Simulation summary

HSE06+SOC gives mobile electrons in tritin tetroxide (space group P42/mbc, no. 135) a highest power factor normalised by the relaxation time at 600 K with a Seebeck coefficient of magnitude no less than 100 microvolts per K of 16 ×10¹⁰ W/(m K² s).

HSE06+SOC gives mobile electrons in SrThBr6 (space group Pmma, no. 51) a maximum power factor divided by relaxation time at 300 K of 3.4 ×10¹⁰ W/(m K² s).